Simulation summary

r2SCAN+rVV10 predicts that the (CH)_S substitutional defect in an isolated GaS monolayer (remark: a lower bound, as the guest's own compounds aren't counted; not checked against measurements) has a charge-neutral formation energy, Ga-rich limit, C from graphite, H from the H2 molecule of 1.69 eV and a charge-neutral formation energy, S-rich limit, C from graphite, H from the H2 molecule of 3.15 eV.
LC-ωPBE-D3(BJ)/SMD//B3LYP-D4 with no outer waters gives the aqueous conversion of [Ba(C2HO4)(H2O)7]⁺ (tricapped trigonal prismatic, singlet, ligand bound by 2 carboxyl O, protonated at carboxyl O) to [Ba(C2HO4)(H2O)6]⁺ (dodecahedral, singlet, ligand bound by 2 carboxyl O, protonated at carboxyl O) (balanced by liquid water; ligand, in any protonation state: oxalate) (remark: not checked against measurements) a standard Gibbs free energy change at 25 °C of -1.3 kJ/mol.